Task: estimate the PBEsol result for Ni2ZnPb in Fm-3m (on the lattice of Ni2ZnGe).
Answer: bulk elastic modulus 323 GPa

Q: What does MACE-MPA-0 (machine-learned potential) give for KSb2 in Fd-3m (on the lattice of KBi2)?
A: The bulk elastic modulus is 17 GPa.

Q: What does PET-OMat-S+D3(BJ) (machine-learned potential) give for In5P4As in No. 82?
A: The bulk elastic modulus is 62 GPa.

Task: estimate the PET-MAD-S 1.6 (machine-learned potential) result for CdSiSb2 in No. 156.
Answer: bulk elastic modulus 44 GPa